| Formula | Case | Method | Remark | Result |
|---|---|---|---|---|
| otherwise H-covered Ge(001)-2×1 | reaction Si2H5* + H* → SiH2* + SiH4(g) (elimination from an adsorbed fragment; the group's SiH3 leaves with the other site's H, and its Si atom bonds to that site) at neighbouring atoms of two dimers in one row (Ge-Si2H5 and Ge-H), 2.56 nm² cell | HSE06-D3(BJ)//r2SCAN+rVV10 with a CCSD(T) cluster correction | not checked against measurements; a lower path may exist | activation energy 2.63 eV; barrier for the back reaction of the adsorbed products 1.74 eV |
| hydroxylated α-cristobalite SiO2(101) with 4.9 single silanols per nm² | reaction O-Y(C5H5)2* + O3 → O-Y(C5H5)(C5H5O3)* (oxidant's insertion; following O-H* + YCp3 → O-Y(C5H5)2* + CpH; the grafted Y is bonded to one O and one OH of the surface), 1.63 nm² cell | rev-vdW-DF2//r2SCAN+rVV10 | not checked against measurements; one determinant describes ozone poorly | activation energy from the adsorbed state 0.17 eV; energy of the transition state above the separated reactants -0.43 eV; backward reaction barrier 0.53 eV |
| β-Si3N4(0001) with NH2 and NH coverages of 6.0 and 6.0 nm⁻² | etch step (*N)2(*NH)ZrF + HF(g) → (*N)2ZrF2···*NH2 (HF adding across the Zr-N back bond (to *NH); Zr in place of the reacting Si atom; the site also has a dative bond to *NH), 1.50 nm² cell | rev-vdW-DF2//r2SCAN+rVV10 | r2SCAN+rVV10 missed its lab check on barriers | activation energy from the adsorbed state 0.68 eV; ΔE_TS vs. isolated reactants -0.06 eV; ΔE‡_rev 1.51 eV; overall activation energy (maximum energy increase from any state to any subsequent state) 0.68 eV |
| silicon (100)-(2×1) whose dimers each hold one OH and one hydrogen, with all OH on the same side of the row | etch step (*Si)2(*SiH)Si(OH) + HF(g) + HF(g) → (*Si)2SiF(OH) + *SiH2 + HF(g) (HF breaking the Si-Si dimer bond, with a second HF as the proton's relay), 1.18 nm² cell | ωB97M-V//r2SCAN+rVV10 with a CCSD(T) cluster correction | r2SCAN+rVV10 missed its lab check on barriers; a higher saddle may lie on the way; the surface is metastable, as it has a lower form | activation energy from the adsorbed state 2.27 eV; ΔE_TS (relative to the separated reactants) 0.98 eV; E_TS − E_products(ads) 2.88 eV |